Calculated properties

L12 scandium trialuminide (Pm-3m), neutral scandium vacancy defect, Sc-rich limit | r²SCAN | defect formation energy without geometry optimisation: 2.69 eV | change in total magnetic moment: 0.0 Bohr magnetons
scandium gallium nitride ScGa7N8 (Cm), neutral nitrogen vacancy defect, 4b site (0.03, 0.26, 0.18), under N-rich conditions | r²SCAN | defect formation energy without geometry optimisation: 3.85 eV | change in total magnetic moment: 1 Bohr magnetons